Calculations on Fr4HfTe4 (110) (I-42m, no. 121) (16.4 Å film) with r²SCAN yield a mean distance to the nearest neighbour of 3.260 Å, a distance between the film's outermost nuclei of 15.89 Å and a shortest distance between two atoms of 2.690 Å.
With r²SCAN, we obtain for a neutral Sc antisite on the La site in lanthanum scandate (P-6m2, no. 187) (45-atom cell, from the pure elements) a formation energy of -0.3 eV.
With r²SCAN, we obtain for a neutral S antisite on the Pb site (site 2 of 3) in Pb3Cd3S5Se (P1, no. 1) (24-atom cell) a mean outward shift of the defect site's first shell of neighbours of 0.076 Å and a largest shift of a host atom of 0.926 Å.
With optB88-vdW, we obtain for a Hf-on-La substitution in La2Cu2O5 (Pbam, no. 55) (1 in 8) a density of states within about 0.4 eV of the Fermi level of 0.261 states/eV per atom.
Calculations on a (0001) film of Ir (about 13 Å thick, with Pt for the outermost Ir) with HISS+SOC yield a density of states within about 0.2 eV of the Fermi level of 0.891 states/eV per atom.
Calculations on a W-on-Mo substitution (site 2 of 2) in Ba3MoO6 (R-3, no. 148) (1 in 4) with r²SCAN yield a lattice constant a of 10.31 Å, a lattice constant c of 11.99 Å, a mean distance from the doped site to its 6 nearest neighbours of 1.946 Å and a change in volume per atom of 0.151 %.
Calculations on a (110) thin film of TiRu2Ge (about 8 Å thick) with HSE yield a computed band gap of 0.0 eV.
With HSE, we obtain for the (100) surface of ZrTi3Ge2 (I4mm) (3.7 Å film) a computed band gap of 0.0 eV.
Calculations on epsilon-Au3In with vdW-DF-cx (remark: doubtful: it includes the strain energy of another functional's geometry) yield a formation energy of -0.1 eV per atom.
With r²SCAN, we obtain for a neutral missing Pd atom in Ta3Pd (Pm-3n, no. 223) (32-atom cell) a density of states within about 0.4 eV of the Fermi level of 0.909 states/eV per atom.
Calculations on a Te-on-Br substitution in RbBrCl2 (P63/mmc, no. 194) (1 in 8) with DD-RSH-CAM yield a computed gap between filled and empty levels of 3.490 eV, a net spin moment of the cell of 1 μB and a largest spin moment on one atom of 0.648 μB.
Calculations on a Sr-on-Ba substitution in BaCoSO (P21/m, no. 11) (1 in 8) with r²SCAN yield a substitution energy of 0.1 eV.